Computed values

[PBE] Ga2MnSi (space group Fm-3m), lattice fixed to that of Ni2MnSi: near-Fermi-level density of states (DOS, window half-width ≈ 0.2 eV) = 0.783 states/eV per atom, Fermi-surface average of vF = 4.126 10⁵ m/s, spin polarization ratio near the Fermi energy = -14.41 %, maximum spin magnetic moment on a single atom = 0.513 Bohr magnetons
[r2SCAN] B32 lithium aluminide, under an applied pressure of 5 GPa: near-Fermi-level density of states (DOS, window half-width ≈ 0.2 eV) = 0.122 states/eV per atom, melting point = 1244 K; vs observed: LiAl (Fd-3m) at ambient pressure: melting point = 993 K
[revTPSS] B20 manganese monosilicide (space group P213), biaxially strained by -1.5% in the (001) plane: near-Fermi-level density of states (DOS, window half-width ≈ 0.2 eV) = 0.518 states/eV per atom, spin polarization ratio near the Fermi energy = -70.51 %, maximum spin magnetic moment on a single atom = 1.052 Bohr magnetons; vs observed: unstrained MnSi (B20, P213): ordered moment = 0.4 μB (for Mn, approximate, helical ordered state)
[PBE] tungsten digermanide (WGe2) (space group I4/mmm), under an applied pressure of 1.5 GPa: near-Fermi-level density of states (DOS, window half-width ≈ 0.2 eV) = 0.307 states/eV per atom, Fermi-surface average of vF = 4.667 10⁵ m/s
[rev-vdW-DF2] Mg2AgZn (space group Fm-3m): near-Fermi-level density of states (DOS, window half-width ≈ 0.2 eV) = 0.273 states/eV per atom, Fermi-surface average of vF = 12.89 10⁵ m/s, Hill shear modulus = 22.98 GPa, Hill Young's modulus EH = 60.73 GPa, elastic constant C11 = 66.28 GPa, elastic constant C12 = 51.72 GPa
[LDA] Pt2CuAl (space group P4/mmm), +3.6% axial strain along [001] at fixed cross-section: near-Fermi-level density of states (DOS, window half-width ≈ 0.2 eV) = 0.214 states/eV per atom, strain energy = 15.39 meV per atom, uniaxial stress σ (positive in tension) = 9.781 GPa
[PBE] Zr3CN2 (space group P-3m1), biaxially strained by +2% in the (0001) plane: near-Fermi-level density of states (DOS, window half-width ≈ 0.2 eV) = 0.304 states/eV per atom
[PBEsol] Ni4InGaSn2 (space group Pmmm), lattice fixed to that of Ni4InGaAl2: near-Fermi-level density of states (DOS, window half-width ≈ 0.2 eV) = 0.247 states/eV per atom